{"formula": "CHCHCHC* + O* → CCHCHC* + OH* on Ni(111)", "xc": "r2SCAN+rVV10//rev-vdW-DF2", "remark": "not checked against measurements", "ΔE of reaction with adsorbates at infinite separation [eV]": 0.02}
{"formula": "surface-fluorinated β-Ga2O3(010), 11.6 F nm⁻²", "case": "ligand transfer F* + CCl4 → Cl* + CFCl3, which hands Cl to a top Ga atom (originally bonded to 3 F and 2 O), 1.37 nm² cell", "xc": "transition-state theory on ωB97M-V//r2SCAN+rVV10", "remark": "r2SCAN+rVV10 missed its lab check on barriers; the saddle may be that of another motion; the surface is metastable, as it has a lower form", "log10 of the rate per vacant site in s⁻¹ for barrier crossing from the gas phase, 1 Torr and 150 °C": 0.8, "log10 of the rate per vacant site in s⁻¹ for barrier crossing from the gas phase, 1 Torr and 250 °C": 1.0, "log10 of the rate per vacant site in s⁻¹ for barrier crossing from the gas phase, 1 Torr and 350 °C": 1.2, "log10 of the first-order rate constant in s⁻¹ for reaction of the adsorbed reactant at 150 °C": 5.5, "log10 of the first-order rate constant in s⁻¹ for reaction of the adsorbed reactant at 250 °C": 7.0, "log10 of the first-order rate constant in s⁻¹ for reaction of the adsorbed reactant at 350 °C": 8.0}
{"formula": "reaction Mo(acac)3(g) + 0.4688 AlH3(N(CH3)3)(g) → Mo(s) + 0.4688 AlH3(g) + 51/16 CH2CCHCCH(g) + 0.4688 HCN(g) + 6 H2O(g)", "case": "acac: acetylacetonate", "xc": "ωB97M(2) with measured sublimation enthalpies", "remark": "the same calculation in ωB97M-V missed its lab check", "ΔH_rxn(298 K) [eV]": 13.83}
{"formula": "elementary step AlHCl2* → AlCl2* + H* at the Al/Ir-terminated (110) surface of IrAl", "xc": "RPBE//rev-vdW-DF2", "remark": "this method puts whole depositions too far uphill; a bond is so stretched that an adsorbate may be little more than its pieces", "ΔE of reaction with adsorbates at infinite separation [eV]": 0.02}
{"formula": "Hf2Si2O5N2 in non-crystalline form", "case": "reaction Hf-N + NH3 → Hf-NH2 + H-N of one molecule with one Hf-N bond, at one 2 Å bond picked as typical, with the attacked Hf bonded to 5 O and 1 N, and the leaving N to 2 Si and 1 Hf at angles of 100° and 139° to the bond", "xc": "rev-vdW-DF2 on r2SCAN+rVV10 geometries", "remark": "not checked against measurements; a learned potential made the glass; other bonds change too; the search is unsure in glasses with a metal", "energy of the pre-reaction complex relative to the gas-phase molecule and the bare glass [eV]": 0.48}
{"formula": "cubic yttrium oxide", "sg": "Ia-3", "case": "V_{Y} defect, charge -2, spin 1/2, on the Y site with 6 O at a mean 2.28 Å, about C1 symmetry, nucleus: O with 3 Y at 2.15 to 2.20 Å, 3.2 Å from the atom with the most spin", "xc": "DFT-HSE06", "remark": "this charge is never the stable one", "¹⁷O HFC principal value Aii (lowest in magnitude) [MHz]": 0.63, "¹⁷O principal hyperfine coupling constant (middle by magnitude) [MHz]": 0.85, "¹⁷O A-tensor eigenvalue of largest magnitude [MHz]": -10.8, "core-polarization contribution to the ¹⁷O isotropic hyperfine coupling constant [MHz]": 3.23}
{"formula": "pair of neutral Ne and Ir atoms in vacuum", "case": "lowest electronic state found, relative to the separate atoms", "xc": "scalar-relativistic r2SCAN", "remark": "not checked against measurements", "interaction energy at a separation of 0.6 Å [eV]": 619.1, "interaction energy at a separation of 0.7 Å [eV]": 354.5, "interaction energy at a separation of 0.8 Å [eV]": 213.9}
{"formula": "iridium", "sg": "Fm-3m", "case": "in tension along [221], other stresses relaxed", "xc": "DFT-r2SCAN", "remark": "past the first instability in r2SCAN", "strain energy at 7.5% tensile strain [meV/atom]": 123.4, "strain energy at 8.8% tensile strain [meV/atom]": 159.4, "strain energy at 10% tensile strain [meV/atom]": 196.6, "strain energy at 11.2% tensile strain [meV/atom]": 233.7, "strain energy at 12.5% tensile strain [meV/atom]": 268.9}
{"formula": "CoSi", "sg": "P213", "case": "Cu on Si's site", "xc": "DFT-PBEsol", "remark": "not checked against measurements", "defect formation energy relative to the lowest-energy Cu site at the Co-rich limit where a native defect becomes spontaneous [eV]": 0.00, "defect formation energy relative to the lowest-energy Cu site at the Si-rich limit where a native defect becomes spontaneous [eV]": 2.28, "defect formation energy relative to the lowest-energy Cu site, with chemical potentials halfway between their extremes [eV]": 0.25}
{"formula": "pristine m-HfO2(-111)", "case": "ordered monolayer of the sulfonic acid C6H6O3S (R-SO3H → RSO3* + H*, R = phenyl, H* on a surface anion)", "xc": "r2SCAN+rVV10 on rev-vdW-DF2 geometries", "remark": "not checked against measurements; a small difference, which magnifies errors", "differential reaction energy per molecule from 2.29 to 4.58 molecules/nm² (negative = favorable) [eV]": -1.9}
{"formula": "otherwise clean Si0.5Ge0.5(001)-(2×1) coherently strained to Si (−2.0% strain)", "case": "reaction Cl* + H* → HCl(g) (recombinative desorption) at neighbouring atoms of two dimers in one row (Ge-Cl and Ge-H), 2.36 nm² cell", "xc": "RPBE//r2SCAN+rVV10", "remark": "r2SCAN+rVV10 missed its lab check on barriers; one random arrangement of the alloy; the saddle may be that of another motion", "forward activation energy [eV]": 1.11, "Eb,rev referenced to the adsorbed products [eV]": 0.10, "energetic span of the reaction path, desorption included (largest rise from any state to a later one) [eV]": 1.11}
{"formula": "gas-phase reaction ZrCp2(OiPr)2 → ZrCp2(OH)(OiPr) + propene", "xc": "PBE0-D3(BJ)", "remark": "not checked against measurements", "reaction enthalpy at 298 K [kJ mol⁻¹]": 82.5, "entropy of reaction at 298 K and 1 bar [J/(mol K)]": 192}
{"formula": "silicon", "case": "V_{Si}-O_{i} pair, net spin 0 μB at charge 0 and 1 μB at charge -1", "xc": "DFT-HSE06", "configuration coordinate displacement ΔQ for the 0/-1 transition [amu^½ Å]": 2.46, "peak atomic displacement for the 0/-1 charge-state pair [Å]": 0.21}
{"formula": "HF2⁻-mediated Si–O bond scission in [SiF3–OB(OH)3]⁻ (borosilicate glass cluster model) in water", "case": "3 further explicit waters, etchant at 1 mol/L, associative path", "xc": "ωB97M-V/SMD//B3LYP-D4", "remark": "this method missed its lab check; continuum solvation is poor at so high a charge", "Gibbs free energy of the third intermediate (adduct) relative to the separated reactants at 25 °C [kJ mol⁻¹]": -11.4, "Gibbs free energy change at 25 °C on going from the separated reactants to transition state 4 (breaking of the Si-O bond) [kJ mol⁻¹]": 12.0, "ΔGPC relative to isolated reactants (T = 25 °C) [kJ mol⁻¹]": -34.3}
{"formula": "polar o-phase (Pca21) Hf0.5Zr0.5O2(001) with RuAl(110) top and bottom contacts shorted together", "case": "8 cation planes thick, ordered alloy, CsCl-type RuAl strained to fit the film, abrupt single-domain model, polarization counted from cubic fluorite", "xc": "r2SCAN+rVV10", "remark": "this method missed its lab check; includes any change in the interface's bonding", "Φn(P away from electrode) − Φn(P toward electrode) [eV]": 0.14, "electron barrier for polarization away from the electrode minus that for polarization toward it, with the difference scaled to a thick film [eV]": 0.14, "effective interfacial screening length [Å]": 0.011}
{"formula": "near-interface Si dangling bond (back bonds: 2 N, 1 O) in Si4O5N2 on Si(001)", "case": "4.1 Å into the amorphous Si4O5N2 from interface 1, total charge 0, reaction: Si-F + H2O → Si-OH + HF", "xc": "DFT-HSE06", "remark": "one path at one site in one model; an end point may not be fully relaxed; not checked against measurements", "energy of the initial state with respect to a lone neutral passivated site and a free H2O molecule [eV]": -0.04, "ETS − [E(neutral passivated site) + E(H2O, gas)] [eV]": 1.67}
{"formula": "amorphous indium gallium zinc oxide with an atomic ratio of In:Ga:Zn = 2:1:1", "case": "Zn atom (neighbours O at 1.91, 1.93 and 1.99 Å; H at 1.73 Å; nearest metal Zn at 2.94 Å; 1.73 Å from the defect) at an O vacancy holding one H (charge -1; as H on metal; the missing O was bonded to 3 In and 1 Zn; nearest metals Zn at 1.9 Å, In at 2.2 Å, In at 2.2 Å, In at 2.8 Å and Zn at 3.5 Å)", "xc": "r2SCAN ΔSCF", "remark": "not checked against measurements; a learned potential made the glass; it may ionize in a larger cell; metals trap two of the electrons, and in HSE06 such forms are almost never as stable as charge +1; without the cell's charged background, about 0.2 eV higher per unit of positive charge", "Zn 2p XPS binding energy shift vs. the mean over Zn atoms in the defect-free film [eV]": 0.24}
{"formula": "nitrogen-on-oxygen substitutional defect in InGaZnO4 (amorphous, 3 K/ps cooling)", "case": "at an O site originally bonded to Ga at 1.84 Å, Ga at 1.86 Å, In at 2.20 Å", "xc": "DD-PBE0", "remark": "a learned potential made the glass; not checked against measurements, and a related check on crystals missed; a single hole may be bound too weakly; one site in one model; includes a lasting rearrangement of the glass", "effective U of the defect [eV]": 0.09}
{"formula": "TiN/o-Hf0.5Zr0.5O2/TiN stack in short circuit ((001)-oriented Pca2_1 film, Ti-terminated (111) electrodes)", "case": "8 cation planes thick, ordered alloy, rock-salt TiN strained to fit the film, abrupt single-domain model, polarization counted from cubic fluorite, polarized from bottom to top, with one O vacancy between cation planes 7 and 8 from the bottom, on a site that is fourfold in the bulk, one per 79 Å², neutral cell", "xc": "PBEsol with a finer k-mesh on r2SCAN+rVV10 geometries", "remark": "not checked against measurements; the film became distorted at an interface", "VFE (uncorrected, relative to O2 at 0 K) [eV]": 5.48}
{"formula": "gas-phase reaction Nb(OiPr)5 + H2O → Nb(OH)(OiPr)4 + iPrOH", "xc": "ωB97M(2)//PBE0-D3(BJ)", "remark": "not checked against measurements", "reaction enthalpy at 298 K [kJ mol⁻¹]": 12.8}
{"formula": "amorphous oxide of In and Ga in the atomic ratio 1:1", "case": "O atom (bonded to 2 In and 2 Ga at 1.94 to 2.23 Å), defect-free, quenched sample 3", "xc": "DFT-r2SCAN", "remark": "such values missed their lab check; a learned potential made the glass", "¹⁷O quadrupolar coupling constant C_Q [MHz]": 2.35, "η (EFG)": 0.67}
{"formula": "4H-SiC", "sg": "P63mc", "case": "P on Si's site next to interstitial H, on the hexagonal site of Si, net spin 0 μB at charge +2 and 1 μB at charge +1, in a metastable form at charge +2", "xc": "DFT-r2SCAN", "remark": "one charge is never the lowest (negative U); the pair isn't bound at some charges", "configuration coordinate displacement ΔQ for the +2/+1 transition [amu^½ Å]": 4.06, "peak atomic displacement for the +2/+1 charge-state pair [Å]": 1.35}
{"formula": "CH3N(CH)CH3 adsorbed on the Cu(111) surface", "xc": "rev-vdW-DF2", "Bader net charge Q_ads [e]": -0.03, "ΔΦ upon adsorption (1 adsorbate per 0.9 nm²) [eV]": -1.50, "upper end of the adsorbate's harmonic vibrational spectrum [cm⁻¹]": 3051}
{"formula": "the Cu adatom on Al/Cu-terminated C2/m CuAl(20-1)", "case": "ideal cut, cell with β = 125°", "xc": "DFT-r2SCAN", "remark": "not checked against measurements; a lower form of the defect may exist; another, rearranged cut of this plane is lower; this ideal face wouldn't be stable in equilibrium", "effective formation energy at 300 °C relative to the stoichiometric bulk crystal [eV]": 0.19}
{"formula": "gas-phase ion-pair formation e⁻ + GaBr3(PMe3) → GaBr3⁻ + PMe3⁺ + e⁻", "xc": "ωB97M-V//ωB97X-D3(BJ)", "remark": "not checked against measurements", "Eth (thermochemical, 0 K) [eV]": 7.26}
{"formula": "amorphous indium gallium zinc oxide with an atomic ratio of In:Ga:Zn = 5:1:6", "case": "In atom (with a share of the trapped electrons; neighbours O at 2.12, 2.14 and 2.25 Å; nearest metal In at 2.98 Å; 2.99 Å from the defect) at an O vacancy holding one H (charge -1; as H on metal; the missing O was bonded to 1 In, 1 Ga and 1 Zn; nearest metals Ga at 1.8 Å, Zn at 2.1 Å, In at 2.7 Å, In at 3.0 Å and Zn at 3.0 Å)", "xc": "DFT-r2SCAN", "remark": "not checked against measurements; a learned potential made the glass; it may ionize in a larger cell; metals trap two of the electrons, and in HSE06 such forms are almost never as stable as charge +1; includes a lasting rearrangement of the glass; without the cell's charged background, about 0.2 eV higher per unit of positive charge; with the core hole its sign may differ", "initial-state contribution to the In 1s binding energy shift from the average over In atoms in the defect-free film [eV]": 0.36, "initial-state In 1s core-level binding energy shift relative to the same atom in the defect-free structure [eV]": 0.26}
{"formula": "pair of neutral Nb and Pd atoms in vacuum", "case": "lowest electronic state found, relative to the separate atoms", "xc": "scalar-relativistic Hartree-Fock", "remark": "not checked against measurements", "interaction energy at a separation of 2.2 Å [eV]": 0.619}
{"formula": "CH2CCHCHCHCHCC adsorbed on Si-terminated PtSi(011) (axes b < a < c)", "xc": "r2SCAN+rVV10//rev-vdW-DF2", "remark": "the same calculation in rev-vdW-DF2 missed its lab check", "formation energy relative to CH4(g) and H2(g) [eV]": 10.60}
{"formula": "the reaction Ru(dmbd)(CO)3* → Ru(CH3C(CH)C(CH2)CH3)(CO)3* + H* on Ru(0001) precovered with 7.5 NH per nm²", "case": "1.59 nm² cell, dmbd: 2,3-dimethylbutadiene", "xc": "RPBE//rev-vdW-DF2", "remark": "it binds differently on the clean surface", "change in apparent activation energy relative to the clean surface, both measured from the gas phase [eV]": 1.84}
{"formula": "amorphous oxide of Ga and Zn in the atomic ratio 1:5", "case": "O atom (bonded to 1 Ga and 2 Zn; 2.97 Å from the defect) at an O vacancy holding one H (charge +1; as H on metal; the missing O was bonded to 4 Zn; nearest metals Zn at 1.8 Å, Zn at 1.9 Å, Zn at 1.9 Å, Zn at 2.7 Å and Ga at 3.8 Å)", "xc": "LAK on r2SCAN geometries", "remark": "such values missed their lab check; a learned potential made the glass", "¹⁷O quadrupolar coupling constant C_Q [MHz]": -3.42}
{"formula": "gas-phase reaction Ir(iPr-amd)(chd) → Ir(iPr-amd) + chd", "case": "chd: 1,3-cyclohexadiene, iPr-amd: N,N'-diisopropylacetamidinato", "xc": "a collision-limit estimate on ωB97M(2)//PBE0-D3(BJ)", "remark": "not checked against measurements", "upper bound on log10(k∞/s⁻¹) at 200 °C": -28.1, "upper bound on log10(k∞/s⁻¹) at 300 °C": -19.6, "upper bound on log10(k∞/s⁻¹) at 400 °C": -13.6}
{"formula": "amorphous indium gallium zinc oxide with an atomic ratio of In:Ga:Zn = 4:1:1", "case": "In atom (bonded to 5 O; 2.67 Å from the defect) at interstitial H (charge +1; as a hydroxyl; nearest metals Ga at 2.4 Å, In at 2.7 Å, In at 2.7 Å, Ga at 2.9 Å and Ga at 3.1 Å)", "xc": "HSE06 on r2SCAN geometries", "remark": "such values missed their lab check, which had only other elements; a learned potential made the glass", "¹¹⁵In NQCC (C_Q) [MHz]": 395}